Simulation summary

α-cristobalite SiO2(101) slab bearing 4.9 single silanols (≡Si-OH) per square nanometer of surface, band of the torsion of OH bonded to Hf (one mode per cell) at the reacting site before the step Hf-O-H* + HfCl4 → Hf-O-HfCl3* + HCl (earlier: HfCl4 binds at O-H and loses Cl as HCl, then H2O replaces the grafted group's Cl with OH, releasing HCl (three times)), 1.6 nm² cell; DFT-PBEsol (remark: not checked against measurements; less sure, as it couples to atoms that were held); I_IR per cell (E ⊥ surface) 11 km/mol